Calculated properties

Compound; Space group; Case; Functional; Remark; Computed band gap [eV]; measured
PtNiAg2Al6; Amm2, orthorhombic; -; HSE06; -; 0.00; -
Pb3STe2; Immm, orthorhombic; (010) in-plane biaxial strain of -1.5%; mTASK; -; 1.44; -
InPd4BiSb2; P1, triclinic; -; HSE06; -; 0.00; -
GaAl3P3As; R3m; on the lattice of GaAl3P3Sb; HISS+SOC; -; 2.32; -
TiPt2SSe5; P3m1, trigonal; (0001) in-plane biaxial strain of +2%; GFN1-xTB (tight binding); doubtful: it relaxed to a cell whose proportions differ from the given one's by over 8%; 0.00; -
TiMo2SiN2; P4mm, tetragonal; -; PBEsol; -; 0.00; -
BaTiO3; Amm2, orthorhombic; -; HSE06; -; 3.89; BaTiO3 (P4mm): band gap = 3.3 eV (n-type)
CdMoN2; P63mc, hexagonal; under uniaxial strain of -1.5% in the [0001] direction; WC; -; 0.00; -
C2H4Sb4; Cc; at 4.5 GPa; HSE06+D3(BJ); -; 0.00; -
W2Mo2NbCrC6; Cm, monoclinic; -3.6% (001) biaxial strain, out-of-plane dimension fixed; HSE06; -; 0.00; -
Y6PdIn2; P-62m; -; WC; -; 0.00; -
Co3Rh5; P4/mmm; -; r2SCAN; -; 0.00; -
Ru7Co; Fm-3m; +1.6% biaxial strain in the (001) plane, other dimensions held; HSE06; -; 0.00; -
ordered Sn0.5Ge0.5Se0.25Te0.75; Pm, monoclinic; under uniaxial strain of +1.6% in the [010] direction, other dimensions fixed; EV93; -; 0.58; -
Hf2Ni3Si4; P-3m1, trigonal; at the lattice parameters of Ti2Ni3Si4; HSE06; -; 0.00; -
Ti3Ru2Tl3; P-62m; -; optPBE-vdW; -; 0.00; -